{"formula": "2-atom Rh cluster on TiN(111), with a full layer of O in the places of the next N, and H on one O in three", "case": "most favorable stacked or standing-up configuration", "xc": "r²SCAN+rVV10", "remark": "an idealized termination", "minimum Rh-Rh interatomic distance in the cluster [Å]": 2.30, "shortest bond length to surface O [Å]": 2.20, "net atomic charge summed over the cluster, Bader method [e]": 0.16, "Σm_Hirshfeld over the cluster atoms (spin only) [μB]": 3.8, "cluster adhesion energy referenced to the unrelaxed gas-phase cluster in its supported shape (positive means bound) [eV]": 1.65}
{"formula": "a 6-atom Rh cluster on Rh(111)", "case": "lowest flat-lying form", "xc": "GGA-PBEsol", "remark": "its magnetic state differs between methods", "minimum Rh-Rh interatomic distance in the cluster [Å]": 2.54, "shortest bond length to surface Rh [Å]": 2.53, "net atomic charge summed over the cluster, Bader method [e]": -0.09, "Σm_Hirshfeld over the cluster atoms (spin only) [μB]": 0.0, "cluster adhesion energy referenced to the unrelaxed gas-phase cluster in its supported shape (positive means bound) [eV]": 16.60}
{"formula": "a 5-atom Rh cluster on bare α-MoO3(010)", "case": "lowest flat-lying form", "xc": "r²SCAN+rVV10", "minimum Rh-Rh interatomic distance in the cluster [Å]": 2.54, "shortest bond length to surface O [Å]": 1.93, "net atomic charge summed over the cluster, Bader method [e]": 2.47, "Σm_Hirshfeld over the cluster atoms (spin only) [μB]": 2.7, "cluster adhesion energy referenced to the unrelaxed gas-phase cluster in its supported shape (positive means bound) [eV]": 9.29}
{"formula": "cluster of 5 Rh atoms on the bare AlN(10-10) surface", "case": "lowest-energy flat-lying configuration", "xc": "r²SCAN+rVV10", "minimum Rh-Rh interatomic distance in the cluster [Å]": 2.45, "shortest bond length to surface N [Å]": 1.98, "net atomic charge summed over the cluster, Bader method [e]": -1.29, "Σm_Hirshfeld over the cluster atoms (spin only) [μB]": 4.5, "cluster adhesion energy referenced to the unrelaxed gas-phase cluster in its supported shape (positive means bound) [eV]": 11.69}